Computed values

the aqueous equilibrium [TiO(C3H4O4)(H2O)4]²⁺ ⇌ [TiO(C3H3O4)(H2O)3]⁺ + H2O + H⁺, ligand, in any protonation state: malonate | LC-ωPBE-D3(BJ)/SMD//B3LYP-D4 with no outer waters and a literature proton hydration energy (remark: the same calculation in ωB97M-V/SMD missed its lab check; the method's mean absolute error on like measurements is 4.1 log units) | acid dissociation constant (pKa) at 25 °C: -6.9